- amorphous HfO₂ with 6.7 OH per 100 Å² of surface, reaction Hf(OiPr)4 → Hf(OiPr)3* + OiPr* (Hf(OiPr)4 = tetraisopropoxohafnium), cell footprint 2.39 nm²: r2SCAN+rVV10 (remark: not checked against measurements; one patch of a glass that a learned potential made; other bonds change too) energy of the adsorbed products relative to the separated reactants -2.81 eV
- bare TiN(100), reaction C5H13O2Si* + H2O → C5H14O3Si + H* at a full inhibitor layer of trimethoxy(propyl)silane (bound by Si(nPr)(OMe)3 → SiC5H13O2* + CH3O*; 1.7 per nm²), 1.78 nm² cell: r2SCAN+rVV10 (remark: this method missed its lab check on layers' densities and losses; its electronic state is in doubt; other bonds change too) energy of the adsorbed products relative to the separated reactants -0.02 eV, energy cost of desorbing the volatile by-product 1.36 eV